Relaxed structures from a DFT study of Ga at the (10-11)[1-210] symmetric tilt grain boundary in hcp Ru

They can include metastable forms and reference structures, such as a clean host or a free molecule. Learned potentials proposed many of the starting structures, and made any amorphous part.

A periodic cell (GaRu139), relaxed in r2SCAN with the first 20 atoms held:
140
Lattice="6.7603 -4.8633 0 6.7603 4.8633 0 0 0 28.8611" pbc="T T T"
Ru 6.084 -2.667 0
Ru 8.788 -2.667 0
Ru 2.028 -0.428 0
Ru 4.732 -0.428 0
Ru 7.436 -0.428 0
Ru 10.14 -0.428 0
Ru 12.844 -0.428 0
Ru 4.732 2.196 0
Ru 7.436 2.196 0
Ru 10.14 2.196 0
Ru 7.436 -4.095 1.885
Ru 3.38 0.768 1.885
Ru 6.084 0.768 1.885
Ru 8.788 0.768 1.885
Ru 11.492 0.768 1.885
Ru 7.436 -4.095 26.977
Ru 3.38 0.768 26.977
Ru 6.084 0.768 26.977
Ru 8.788 0.768 26.977
Ru 11.492 0.768 26.977
Ru 4.73 -1.518 2.278
Ru 7.434 -1.517 2.279
Ru 10.138 -1.518 2.278
Ru 6.082 3.345 2.277
Ru 8.787 3.344 2.277
Ru 6.083 -3.009 3.975
Ru 8.788 -3.009 3.974
Ru 4.731 1.854 3.976
Ru 7.435 1.856 3.977
Ru 10.14 1.855 3.976
Ru 0.675 -0.39 4.299
Ru 3.378 -0.392 4.297
Ru 6.083 -0.392 4.296
Ru 8.786 -0.392 4.297
Ru 11.491 -0.392 4.297
Ru 4.73 -1.878 6.019
Ru 7.434 -1.88 6.018
Ru 10.14 -1.878 6.019
Ru 6.083 2.984 6.017
Ru 8.787 2.984 6.017
Ru 6.081 -4.122 6.362
Ru 2.026 0.741 6.362
Ru 4.73 0.743 6.366
Ru 7.433 0.742 6.366
Ru 10.137 0.743 6.366
Ru 3.378 -0.753 8.072
Ru 6.082 -0.753 8.067
Ru 8.787 -0.753 8.066
Ru 11.49 -0.752 8.072
Ru 7.435 4.114 8.067
Ru 4.73 -2.994 8.413
Ru 7.433 -2.997 8.419
Ru 3.376 1.869 8.413
Ru 6.082 1.867 8.412
Ru 8.785 1.867 8.412
Ru 2.023 0.384 10.136
Ru 4.73 0.378 10.131
Ru 7.433 0.381 10.135
Ru 10.138 0.377 10.132
Ru 12.843 0.385 10.136
Ru 3.365 -1.861 10.468
Ru 6.078 -1.864 10.454
Ru 8.788 -1.864 10.453
Ru 4.741 3.002 10.467
Ru 7.433 2.991 10.467
Ru 4.731 -3.36 12.148
Ru 3.376 1.502 12.148
Ru 7.435 -3.334 12.162
Ru 6.081 1.503 12.162
Ru 8.787 1.503 12.161
Ru 2.053 -0.789 12.517
Ru 4.725 -0.772 12.534
Ru 10.14 -0.772 12.534
Ru 6.051 4.075 12.515
Ru 7.432 -0.789 12.565
Ru 3.37 -2.197 14.431
Ru 6.112 -2.192 14.43
Ru 8.753 -2.192 14.43
Ga 0.671 0.356 14.431
Ru 3.382 0.416 14.431
Ru 6.054 0.403 14.431
Ru 8.81 0.403 14.431
Ru 11.482 0.416 14.431
Ru 7.433 2.59 14.43
Ru 4.736 2.666 14.431
Ru 2.054 -0.789 16.345
Ru 4.725 -0.772 16.327
Ru 7.432 -0.789 16.296
Ru 10.139 -0.772 16.327
Ru 6.051 4.074 16.346
Ru 4.73 -3.36 16.714
Ru 7.434 -3.333 16.699
Ru 3.376 1.503 16.714
Ru 6.081 1.504 16.7
Ru 8.786 1.503 16.7
Ru 3.365 -1.861 18.394
Ru 6.078 -1.865 18.408
Ru 8.788 -1.864 18.408
Ru 4.741 3.002 18.394
Ru 7.433 2.992 18.395
Ru 2.023 0.384 18.725
Ru 4.729 0.378 18.729
Ru 7.433 0.381 18.726
Ru 10.137 0.378 18.729
Ru 12.843 0.384 18.725
Ru 4.73 -2.995 20.448
Ru 7.433 -2.998 20.442
Ru 3.376 1.868 20.448
Ru 6.081 1.866 20.45
Ru 8.785 1.866 20.449
Ru 3.378 -0.754 20.79
Ru 6.081 -0.753 20.794
Ru 8.787 -0.754 20.795
Ru 11.49 -0.753 20.79
Ru 7.434 4.112 20.795
Ru 6.082 -4.122 22.499
Ru 2.027 0.742 22.499
Ru 4.731 0.743 22.495
Ru 7.434 0.742 22.496
Ru 10.138 0.743 22.495
Ru 4.731 -1.878 22.842
Ru 7.435 -1.879 22.844
Ru 10.14 -1.878 22.842
Ru 6.083 2.984 22.845
Ru 8.787 2.984 22.845
Ru 0.675 -0.39 24.563
Ru 3.378 -0.391 24.565
Ru 6.083 -0.391 24.566
Ru 8.787 -0.391 24.565
Ru 11.492 -0.391 24.565
Ru 6.082 -3.009 24.887
Ru 8.788 -3.009 24.887
Ru 4.731 1.854 24.885
Ru 7.435 1.855 24.884
Ru 10.14 1.854 24.885
Ru 4.731 -1.519 26.584
Ru 7.435 -1.518 26.582
Ru 10.139 -1.519 26.584
Ru 6.082 3.344 26.585
Ru 8.787 3.343 26.585

A periodic cell (GaRu139), relaxed in r2SCAN with the first 20 atoms held:
140
Lattice="6.7603 -4.8633 0 6.7603 4.8633 0 0 0 28.8611" pbc="T T T"
Ru 6.084 -2.667 0
Ru 8.788 -2.667 0
Ru 2.028 -0.428 0
Ru 4.732 -0.428 0
Ru 7.436 -0.428 0
Ru 10.14 -0.428 0
Ru 12.844 -0.428 0
Ru 4.732 2.196 0
Ru 7.436 2.196 0
Ru 10.14 2.196 0
Ru 7.436 -4.095 1.885
Ru 3.38 0.768 1.885
Ru 6.084 0.768 1.885
Ru 8.788 0.768 1.885
Ru 11.492 0.768 1.885
Ru 7.436 -4.095 26.977
Ru 3.38 0.768 26.977
Ru 6.084 0.768 26.977
Ru 8.788 0.768 26.977
Ru 11.492 0.768 26.977
Ru 4.73 -1.518 2.277
Ru 7.435 -1.519 2.278
Ru 10.138 -1.517 2.277
Ru 6.083 3.345 2.277
Ru 8.786 3.345 2.277
Ru 6.084 -3.009 3.972
Ru 8.787 -3.01 3.972
Ru 4.733 1.855 3.976
Ru 7.435 1.855 3.977
Ru 10.138 1.855 3.976
Ru 0.675 -0.393 4.295
Ru 3.379 -0.391 4.296
Ru 6.083 -0.392 4.297
Ru 8.787 -0.392 4.297
Ru 11.491 -0.39 4.296
Ru 4.729 -1.879 6.013
Ru 7.435 -1.884 6.022
Ru 10.14 -1.879 6.013
Ru 6.081 2.986 6.012
Ru 8.788 2.986 6.012
Ru 6.08 -4.118 6.359
Ru 2.027 0.745 6.359
Ru 4.728 0.74 6.361
Ru 7.433 0.736 6.366
Ru 10.139 0.741 6.36
Ru 3.37 -0.743 8.081
Ru 6.082 -0.749 8.056
Ru 8.787 -0.749 8.056
Ru 11.498 -0.742 8.08
Ru 7.434 4.102 8.072
Ru 4.729 -2.992 8.408
Ru 7.433 -2.995 8.415
Ru 3.376 1.871 8.408
Ru 6.081 1.864 8.412
Ru 8.785 1.863 8.413
Ru 2.028 0.361 10.108
Ru 4.719 0.384 10.13
Ru 7.432 0.362 10.137
Ru 10.148 0.384 10.13
Ru 12.838 0.361 10.108
Ru 6.075 -1.848 10.435
Ru 8.791 -1.846 10.434
Ru 3.375 -1.878 10.46
Ru 4.73 2.985 10.46
Ru 7.433 2.991 10.456
Ga 7.433 -3.33 12.146
Ru 4.714 -3.355 12.167
Ru 3.392 1.509 12.168
Ru 6.065 1.493 12.154
Ru 8.801 1.493 12.154
Ru 4.734 -0.785 12.546
Ru 10.13 -0.785 12.546
Ru 7.432 -0.726 12.527
Ru 2.031 -0.825 12.554
Ru 6.072 4.039 12.554
Ru 3.385 -2.218 14.441
Ru 0.672 0.412 14.419
Ru 3.374 0.403 14.428
Ru 6.08 0.41 14.437
Ru 8.784 0.409 14.437
Ru 11.49 0.404 14.428
Ru 4.719 2.645 14.44
Ru 7.432 2.661 14.388
Ru 6.062 -2.199 14.489
Ru 8.803 -2.199 14.489
Ru 2.013 -0.763 16.318
Ru 4.726 -0.787 16.314
Ru 7.432 -0.775 16.325
Ru 10.138 -0.786 16.314
Ru 6.09 4.1 16.319
Ru 4.729 -3.364 16.707
Ru 7.433 -3.349 16.708
Ru 3.378 1.5 16.707
Ru 6.081 1.517 16.715
Ru 8.786 1.517 16.714
Ru 3.379 -1.866 18.406
Ru 6.079 -1.867 18.41
Ru 8.787 -1.867 18.41
Ru 4.727 2.998 18.406
Ru 7.433 2.997 18.41
Ru 2.024 0.378 18.734
Ru 4.731 0.381 18.726
Ru 7.433 0.378 18.73
Ru 10.134 0.381 18.726
Ru 12.842 0.378 18.734
Ru 4.729 -2.997 20.449
Ru 3.377 1.866 20.448
Ru 6.081 1.869 20.45
Ru 8.785 1.869 20.45
Ru 7.433 -2.995 20.451
Ru 3.378 -0.753 20.795
Ru 6.081 -0.751 20.798
Ru 8.787 -0.752 20.798
Ru 11.49 -0.753 20.795
Ru 7.434 4.109 20.795
Ru 6.082 -4.12 22.499
Ru 2.026 0.744 22.499
Ru 4.73 0.742 22.499
Ru 7.434 0.743 22.5
Ru 10.138 0.742 22.5
Ru 4.731 -1.878 22.846
Ru 7.435 -1.878 22.846
Ru 10.139 -1.878 22.846
Ru 6.083 2.986 22.846
Ru 8.788 2.986 22.846
Ru 0.675 -0.391 24.566
Ru 3.379 -0.391 24.566
Ru 6.083 -0.391 24.566
Ru 8.787 -0.391 24.566
Ru 11.491 -0.391 24.566
Ru 6.083 -3.008 24.887
Ru 8.788 -3.009 24.887
Ru 4.731 1.855 24.887
Ru 7.435 1.855 24.887
Ru 10.139 1.855 24.888
Ru 4.73 -1.519 26.585
Ru 7.435 -1.519 26.585
Ru 10.139 -1.519 26.585
Ru 6.082 3.345 26.585
Ru 8.787 3.345 26.585

A periodic cell (GaRu139), relaxed in r2SCAN with the first 20 atoms held:
140
Lattice="6.7603 -4.8633 0 6.7603 4.8633 0 0 0 28.8611" pbc="T T T"
Ru 6.084 -2.667 0
Ru 8.788 -2.667 0
Ru 2.028 -0.428 0
Ru 4.732 -0.428 0
Ru 7.436 -0.428 0
Ru 10.14 -0.428 0
Ru 12.844 -0.428 0
Ru 4.732 2.196 0
Ru 7.436 2.196 0
Ru 10.14 2.196 0
Ru 7.436 -4.095 1.885
Ru 3.38 0.768 1.885
Ru 6.084 0.768 1.885
Ru 8.788 0.768 1.885
Ru 11.492 0.768 1.885
Ru 7.436 -4.095 26.977
Ru 3.38 0.768 26.977
Ru 6.084 0.768 26.977
Ru 8.788 0.768 26.977
Ru 11.492 0.768 26.977
Ru 4.731 -1.518 2.276
Ru 7.434 -1.518 2.276
Ru 10.138 -1.518 2.276
Ru 6.083 3.345 2.276
Ru 8.787 3.345 2.276
Ru 6.083 -3.008 3.975
Ru 8.788 -3.009 3.972
Ru 4.731 1.855 3.972
Ru 7.436 1.855 3.972
Ru 10.14 1.855 3.972
Ru 0.674 -0.391 4.295
Ru 3.379 -0.392 4.294
Ru 6.083 -0.391 4.294
Ru 8.787 -0.392 4.293
Ru 11.492 -0.391 4.294
Ru 4.731 -1.88 6.011
Ru 7.435 -1.88 6.011
Ru 10.14 -1.879 6.013
Ru 6.083 2.984 6.015
Ru 8.786 2.984 6.013
Ru 6.082 -4.124 6.36
Ru 2.026 0.742 6.358
Ru 4.731 0.742 6.359
Ru 7.433 0.743 6.359
Ru 10.138 0.742 6.357
Ru 3.378 -0.751 8.058
Ru 6.083 -0.758 8.067
Ru 8.788 -0.751 8.058
Ru 11.488 -0.75 8.059
Ru 7.438 4.113 8.059
Ru 4.727 -2.991 8.405
Ru 7.436 -2.992 8.405
Ru 3.376 1.868 8.407
Ru 6.082 1.863 8.413
Ru 8.787 1.868 8.407
Ru 2.021 0.388 10.136
Ru 4.727 0.378 10.12
Ru 7.437 0.378 10.12
Ru 10.142 0.389 10.136
Ru 12.842 0.369 10.127
Ru 3.371 -1.863 10.444
Ru 6.081 -1.868 10.445
Ru 8.792 -1.863 10.444
Ru 4.726 2.993 10.448
Ru 7.436 2.993 10.447
Ru 4.726 -3.369 12.122
Ru 7.438 -3.369 12.123
Ru 6.082 1.495 12.141
Ru 3.374 1.515 12.16
Ru 8.79 1.514 12.159
Ru 4.729 -0.751 12.506
Ru 7.433 -0.751 12.506
Ru 6.081 4.079 12.536
Ru 2.025 -0.783 12.551
Ru 10.136 -0.783 12.551
Ru 3.348 -2.225 14.431
Ga 6.081 -2.201 14.43
Ru 8.814 -2.226 14.431
Ru 0.65 0.406 14.431
Ru 3.386 0.39 14.43
Ru 6.08 0.435 14.431
Ru 8.775 0.391 14.431
Ru 11.51 0.406 14.431
Ru 4.699 2.648 14.431
Ru 7.462 2.649 14.431
Ru 2.025 -0.784 16.31
Ru 10.136 -0.783 16.31
Ru 6.08 4.079 16.326
Ru 4.728 -0.751 16.355
Ru 7.432 -0.751 16.356
Ru 4.726 -3.368 16.739
Ru 7.438 -3.368 16.739
Ru 3.373 1.515 16.701
Ru 6.082 1.496 16.72
Ru 8.789 1.515 16.702
Ru 3.37 -1.863 18.417
Ru 6.081 -1.868 18.416
Ru 8.792 -1.864 18.417
Ru 4.725 2.993 18.414
Ru 7.436 2.993 18.414
Ru 2.02 0.387 18.725
Ru 4.727 0.378 18.741
Ru 7.436 0.378 18.741
Ru 10.141 0.388 18.725
Ru 12.842 0.369 18.734
Ru 6.081 1.861 20.448
Ru 4.727 -2.993 20.456
Ru 7.435 -2.993 20.456
Ru 3.376 1.867 20.454
Ru 8.787 1.867 20.454
Ru 3.378 -0.752 20.804
Ru 6.082 -0.759 20.795
Ru 8.787 -0.751 20.803
Ru 11.487 -0.751 20.803
Ru 7.437 4.112 20.803
Ru 6.082 -4.123 22.501
Ru 2.026 0.742 22.504
Ru 4.731 0.743 22.503
Ru 7.433 0.743 22.502
Ru 10.139 0.742 22.504
Ru 10.14 -1.878 22.849
Ru 6.083 2.985 22.847
Ru 8.786 2.985 22.849
Ru 4.731 -1.879 22.85
Ru 7.435 -1.879 22.851
Ru 0.674 -0.392 24.567
Ru 3.379 -0.391 24.569
Ru 6.083 -0.392 24.568
Ru 8.787 -0.391 24.569
Ru 11.492 -0.391 24.568
Ru 6.083 -3.008 24.887
Ru 8.787 -3.009 24.89
Ru 4.731 1.855 24.89
Ru 7.435 1.855 24.89
Ru 10.14 1.854 24.89
Ru 4.731 -1.519 26.586
Ru 7.434 -1.519 26.586
Ru 10.138 -1.519 26.586
Ru 6.083 3.344 26.586
Ru 8.787 3.344 26.586

A periodic cell (GaRu139), relaxed in r2SCAN with the first 20 atoms held:
140
Lattice="6.7603 -4.8633 0 6.7603 4.8633 0 0 0 28.8611" pbc="T T T"
Ru 6.084 -2.667 0
Ru 8.788 -2.667 0
Ru 2.028 -0.428 0
Ru 4.732 -0.428 0
Ru 7.436 -0.428 0
Ru 10.14 -0.428 0
Ru 12.844 -0.428 0
Ru 4.732 2.196 0
Ru 7.436 2.196 0
Ru 10.14 2.196 0
Ru 7.436 -4.095 1.885
Ru 3.38 0.768 1.885
Ru 6.084 0.768 1.885
Ru 8.788 0.768 1.885
Ru 11.492 0.768 1.885
Ru 7.436 -4.095 26.977
Ru 3.38 0.768 26.977
Ru 6.084 0.768 26.977
Ru 8.788 0.768 26.977
Ru 11.492 0.768 26.977
Ru 4.73 -1.517 2.277
Ru 7.435 -1.517 2.28
Ru 10.139 -1.517 2.277
Ru 6.082 3.346 2.277
Ru 8.787 3.346 2.277
Ru 6.083 -3.006 3.974
Ru 8.789 -3.006 3.975
Ru 4.732 1.857 3.976
Ru 7.436 1.857 3.977
Ru 10.139 1.857 3.976
Ru 0.675 -0.387 4.298
Ru 3.379 -0.389 4.297
Ru 6.082 -0.39 4.296
Ru 8.788 -0.39 4.296
Ru 11.491 -0.388 4.297
Ru 4.73 -1.877 6.019
Ru 7.435 -1.875 6.016
Ru 10.14 -1.878 6.019
Ru 6.081 2.988 6.015
Ru 8.789 2.987 6.015
Ru 6.084 -4.118 6.36
Ru 2.025 0.746 6.36
Ru 4.729 0.745 6.362
Ru 7.434 0.742 6.368
Ru 10.14 0.744 6.362
Ru 3.378 -0.752 8.069
Ru 11.492 -0.752 8.069
Ru 6.08 -0.745 8.064
Ru 8.789 -0.746 8.064
Ru 7.434 4.111 8.068
Ru 4.737 -2.985 8.422
Ru 7.434 -2.998 8.421
Ru 3.37 1.878 8.423
Ru 6.08 1.873 8.407
Ru 8.787 1.873 8.407
Ru 2.024 0.379 10.133
Ru 4.731 0.383 10.136
Ru 7.434 0.408 10.126
Ru 10.136 0.382 10.136
Ru 12.843 0.38 10.133
Ru 6.064 -1.87 10.445
Ru 8.803 -1.87 10.445
Ru 3.383 -1.861 10.453
Ru 4.723 3.002 10.452
Ru 7.434 2.991 10.465
Ru 6.079 1.521 12.141
Ru 8.789 1.521 12.14
Ru 4.731 -3.36 12.153
Ru 7.434 -3.414 12.171
Ru 3.376 1.503 12.153
Ga 7.433 -0.852 12.523
Ru 2.048 -0.787 12.548
Ru 4.703 -0.794 12.542
Ru 10.162 -0.794 12.542
Ru 6.057 4.077 12.547
Ru 3.376 -2.214 14.441
Ru 0.672 0.4 14.441
Ru 3.385 0.398 14.432
Ru 6.108 0.406 14.418
Ru 8.757 0.406 14.418
Ru 11.479 0.398 14.431
Ru 4.73 2.648 14.439
Ru 7.433 2.648 14.448
Ru 6.076 -2.248 14.493
Ru 8.79 -2.248 14.493
Ru 2.026 -0.782 16.322
Ru 4.73 -0.77 16.319
Ru 7.431 -0.796 16.314
Ru 10.133 -0.77 16.319
Ru 6.078 4.081 16.322
Ru 7.434 -3.363 16.71
Ru 4.733 -3.35 16.695
Ru 3.373 1.514 16.694
Ru 6.082 1.502 16.701
Ru 8.785 1.502 16.702
Ru 3.379 -1.871 18.406
Ru 6.079 -1.868 18.412
Ru 8.786 -1.868 18.412
Ru 4.726 2.992 18.406
Ru 7.433 2.982 18.398
Ru 2.026 0.373 18.733
Ru 4.728 0.376 18.73
Ru 7.433 0.375 18.724
Ru 10.138 0.376 18.73
Ru 12.839 0.373 18.733
Ru 4.729 -2.999 20.448
Ru 7.433 -3 20.449
Ru 3.376 1.865 20.448
Ru 6.08 1.863 20.448
Ru 8.785 1.863 20.448
Ru 3.377 -0.756 20.794
Ru 6.082 -0.756 20.797
Ru 8.785 -0.756 20.797
Ru 11.491 -0.756 20.794
Ru 7.434 4.107 20.791
Ru 6.082 -4.124 22.498
Ru 2.025 0.74 22.498
Ru 4.73 0.74 22.499
Ru 7.434 0.74 22.498
Ru 10.138 0.74 22.499
Ru 4.731 -1.881 22.845
Ru 7.435 -1.88 22.844
Ru 10.139 -1.881 22.846
Ru 6.083 2.983 22.845
Ru 8.787 2.983 22.845
Ru 0.675 -0.392 24.565
Ru 3.379 -0.392 24.565
Ru 6.083 -0.392 24.565
Ru 8.787 -0.392 24.565
Ru 11.491 -0.392 24.566
Ru 6.083 -3.01 24.887
Ru 8.787 -3.01 24.887
Ru 4.731 1.854 24.886
Ru 7.435 1.854 24.886
Ru 10.139 1.854 24.886
Ru 4.73 -1.519 26.584
Ru 7.434 -1.52 26.584
Ru 10.139 -1.519 26.584
Ru 6.083 3.344 26.584
Ru 8.786 3.344 26.584

A slab (GaRu139), relaxed in r2SCAN with the first 20 atoms held:
140
Lattice="6.7603 -4.8633 0 6.7603 4.8633 0 0 0 39.89" pbc="T T F"
Ru 7.432 -4.081 17.035
Ru 3.376 0.782 17.035
Ru 6.08 0.782 17.035
Ru 8.784 0.782 17.035
Ru 11.488 0.782 17.035
Ru 6.08 -2.662 18.92
Ru 8.784 -2.662 18.92
Ru 2.024 -0.418 18.92
Ru 4.728 -0.418 18.92
Ru 7.432 -0.418 18.92
Ru 10.136 -0.418 18.92
Ru 12.84 -0.418 18.92
Ru 4.728 2.201 18.92
Ru 7.432 2.201 18.92
Ru 10.136 2.201 18.92
Ru 7.432 -4.086 20.806
Ru 3.376 0.777 20.806
Ru 6.08 0.777 20.806
Ru 8.784 0.777 20.806
Ru 11.488 0.777 20.806
Ru 2.023 -0.717 6.502
Ru 4.727 -0.717 6.502
Ru 7.432 -0.717 6.502
Ru 10.136 -0.717 6.502
Ru 6.079 4.146 6.502
Ru 4.726 -3.375 6.782
Ru 7.431 -3.375 6.782
Ru 3.374 1.489 6.782
Ru 6.078 1.489 6.782
Ru 8.783 1.489 6.782
Ru 3.374 -1.84 8.439
Ru 6.078 -1.84 8.439
Ru 8.782 -1.84 8.439
Ru 4.726 3.024 8.439
Ru 7.43 3.024 8.439
Ru 2.021 0.397 8.764
Ru 4.725 0.397 8.764
Ru 7.43 0.397 8.764
Ru 10.134 0.397 8.764
Ru 12.838 0.397 8.764
Ru 4.726 -2.984 10.514
Ru 7.431 -2.984 10.514
Ru 3.374 1.879 10.514
Ru 6.078 1.879 10.514
Ru 8.783 1.879 10.514
Ru 3.375 -0.74 10.853
Ru 6.079 -0.74 10.853
Ru 8.783 -0.74 10.853
Ru 11.488 -0.74 10.853
Ru 7.431 4.123 10.853
Ru 6.079 -4.108 12.552
Ru 2.023 0.755 12.552
Ru 4.727 0.755 12.552
Ru 7.431 0.755 12.552
Ru 10.136 0.755 12.552
Ru 4.727 -1.864 12.903
Ru 7.431 -1.864 12.903
Ru 10.135 -1.864 12.903
Ru 6.079 2.999 12.903
Ru 8.783 2.999 12.903
Ru 0.671 -0.38 14.626
Ru 3.375 -0.38 14.626
Ru 6.079 -0.38 14.626
Ru 8.783 -0.38 14.626
Ru 11.488 -0.38 14.626
Ru 6.08 -2.996 14.941
Ru 8.784 -2.996 14.941
Ru 4.728 1.867 14.941
Ru 7.432 1.867 14.941
Ru 10.136 1.867 14.941
Ru 4.727 -1.507 16.642
Ru 7.431 -1.507 16.641
Ru 10.136 -1.507 16.642
Ru 6.079 3.356 16.642
Ru 8.783 3.356 16.642
Ru 4.727 -1.509 21.199
Ru 7.432 -1.508 21.199
Ru 10.136 -1.509 21.198
Ru 6.079 3.353 21.197
Ru 8.784 3.353 21.197
Ru 6.08 -2.999 22.896
Ru 8.785 -2.999 22.896
Ru 4.728 1.863 22.897
Ru 7.432 1.865 22.898
Ru 10.136 1.863 22.897
Ru 0.671 -0.38 23.22
Ru 3.376 -0.383 23.218
Ru 6.08 -0.382 23.217
Ru 8.783 -0.382 23.217
Ru 11.487 -0.383 23.218
Ru 4.728 -1.869 24.939
Ru 7.432 -1.869 24.939
Ru 10.135 -1.869 24.939
Ru 6.079 2.994 24.937
Ru 8.783 2.994 24.937
Ru 6.079 -4.114 25.281
Ru 2.023 0.749 25.282
Ru 4.728 0.752 25.285
Ru 7.431 0.753 25.284
Ru 10.134 0.752 25.285
Ru 3.377 -0.743 26.993
Ru 6.078 -0.741 26.99
Ru 8.785 -0.741 26.991
Ru 11.486 -0.743 26.993
Ru 7.432 4.123 26.99
Ru 4.725 -2.988 27.336
Ru 7.431 -2.987 27.339
Ru 3.376 1.876 27.336
Ru 6.079 1.878 27.332
Ru 8.782 1.878 27.332
Ru 2.026 0.387 29.034
Ru 4.728 0.379 29.041
Ru 7.431 0.386 29.04
Ru 10.135 0.379 29.041
Ru 12.836 0.387 29.034
Ru 3.367 -1.857 29.396
Ru 6.079 -1.86 29.376
Ru 8.783 -1.859 29.375
Ru 4.734 3.006 29.395
Ru 7.431 3.003 29.39
Ru 4.738 -3.346 31.127
Ru 7.431 -3.323 31.085
Ru 3.363 1.517 31.126
Ru 6.081 1.509 31.132
Ru 8.78 1.509 31.131
Ru 2.035 -0.733 31.422
Ru 6.066 4.13 31.421
Ru 4.725 -0.727 31.467
Ru 7.431 -0.729 31.455
Ru 10.137 -0.727 31.467
Ru 3.375 -2.253 33.109
Ru 6.086 -2.268 33.108
Ru 8.775 -2.27 33.109
Ru 4.726 2.61 33.109
Ru 7.432 2.58 33.139
Ru 3.376 0.393 33.402
Ru 6.062 0.401 33.382
Ru 8.8 0.399 33.381
Ru 11.486 0.393 33.401
Ga 0.671 0.331 33.57

A slab (GaRu139), relaxed in r2SCAN with the first 20 atoms held:
140
Lattice="6.7603 -4.8633 0 6.7603 4.8633 0 0 0 39.89" pbc="T T F"
Ru 7.432 -4.081 17.035
Ru 3.376 0.782 17.035
Ru 6.08 0.782 17.035
Ru 8.784 0.782 17.035
Ru 11.488 0.782 17.035
Ru 6.08 -2.662 18.92
Ru 8.784 -2.662 18.92
Ru 2.024 -0.418 18.92
Ru 4.728 -0.418 18.92
Ru 7.432 -0.418 18.92
Ru 10.136 -0.418 18.92
Ru 12.84 -0.418 18.92
Ru 4.728 2.201 18.92
Ru 7.432 2.201 18.92
Ru 10.136 2.201 18.92
Ru 7.432 -4.086 20.806
Ru 3.376 0.777 20.806
Ru 6.08 0.777 20.806
Ru 8.784 0.777 20.806
Ru 11.488 0.777 20.806
Ru 2.024 -0.716 6.501
Ru 4.728 -0.716 6.501
Ru 7.432 -0.716 6.501
Ru 10.136 -0.716 6.501
Ru 6.08 4.147 6.501
Ru 4.727 -3.373 6.781
Ru 7.431 -3.373 6.781
Ru 3.375 1.49 6.781
Ru 6.079 1.49 6.781
Ru 8.783 1.49 6.781
Ru 3.375 -1.839 8.438
Ru 6.079 -1.839 8.438
Ru 8.783 -1.839 8.438
Ru 4.727 3.024 8.438
Ru 7.431 3.024 8.438
Ru 2.022 0.398 8.763
Ru 4.726 0.398 8.763
Ru 7.43 0.398 8.763
Ru 10.134 0.398 8.763
Ru 12.838 0.398 8.763
Ru 4.727 -2.983 10.514
Ru 7.431 -2.983 10.514
Ru 3.375 1.88 10.514
Ru 6.079 1.88 10.514
Ru 8.783 1.88 10.514
Ru 3.376 -0.74 10.853
Ru 6.08 -0.74 10.853
Ru 8.784 -0.74 10.853
Ru 11.488 -0.74 10.853
Ru 7.432 4.124 10.853
Ru 6.08 -4.108 12.552
Ru 2.024 0.756 12.552
Ru 4.728 0.756 12.552
Ru 7.432 0.756 12.552
Ru 10.136 0.756 12.552
Ru 4.728 -1.864 12.903
Ru 7.432 -1.864 12.903
Ru 10.136 -1.864 12.903
Ru 6.08 2.999 12.902
Ru 8.784 2.999 12.902
Ru 0.672 -0.38 14.625
Ru 3.376 -0.38 14.625
Ru 6.08 -0.38 14.625
Ru 8.784 -0.38 14.625
Ru 11.488 -0.38 14.625
Ru 6.08 -2.996 14.941
Ru 8.784 -2.996 14.941
Ru 4.728 1.867 14.941
Ru 7.432 1.867 14.941
Ru 10.136 1.867 14.941
Ru 4.727 -1.507 16.642
Ru 7.432 -1.507 16.642
Ru 10.136 -1.507 16.641
Ru 6.08 3.356 16.641
Ru 8.784 3.356 16.641
Ru 4.728 -1.508 21.198
Ru 7.431 -1.508 21.198
Ru 10.136 -1.509 21.198
Ru 6.079 3.354 21.199
Ru 8.783 3.355 21.198
Ru 6.08 -2.997 22.899
Ru 8.784 -2.999 22.896
Ru 4.728 1.865 22.897
Ru 7.432 1.864 22.897
Ru 10.136 1.865 22.897
Ru 0.671 -0.382 23.218
Ru 3.375 -0.382 23.218
Ru 6.08 -0.381 23.218
Ru 8.784 -0.382 23.218
Ru 11.488 -0.382 23.218
Ru 4.728 -1.869 24.938
Ru 7.431 -1.869 24.938
Ru 10.137 -1.868 24.939
Ru 6.08 2.996 24.941
Ru 8.782 2.996 24.939
Ru 6.079 -4.113 25.284
Ru 2.024 0.752 25.284
Ru 4.727 0.752 25.286
Ru 7.432 0.752 25.285
Ru 10.135 0.752 25.284
Ru 3.375 -0.74 26.993
Ru 6.08 -0.744 27
Ru 8.785 -0.74 26.993
Ru 11.484 -0.74 26.987
Ru 7.435 4.123 26.987
Ru 4.725 -2.982 27.333
Ru 7.433 -2.982 27.333
Ru 3.374 1.876 27.336
Ru 6.079 1.874 27.338
Ru 8.784 1.876 27.336
Ru 4.727 0.381 29.037
Ru 7.432 0.381 29.037
Ru 12.84 0.378 29.033
Ru 2.015 0.396 29.055
Ru 10.143 0.396 29.055
Ru 3.372 -1.855 29.385
Ru 6.079 -1.864 29.382
Ru 8.786 -1.855 29.386
Ru 4.727 2.998 29.38
Ru 7.431 2.997 29.38
Ru 4.739 -3.357 31.092
Ru 7.418 -3.357 31.093
Ru 3.366 1.526 31.131
Ru 6.078 1.51 31.127
Ru 8.792 1.526 31.132
Ru 4.733 -0.702 31.443
Ru 7.425 -0.702 31.441
Ru 6.078 4.131 31.427
Ru 2.021 -0.724 31.464
Ru 10.136 -0.724 31.463
Ru 3.379 -2.272 33.12
Ru 8.778 -2.273 33.12
Ru 4.703 2.614 33.116
Ru 7.455 2.612 33.115
Ga 6.078 -2.188 33.321
Ru 0.604 0.38 33.401
Ru 3.365 0.408 33.39
Ru 6.079 0.447 33.395
Ru 8.792 0.409 33.39
Ru 11.554 0.38 33.401
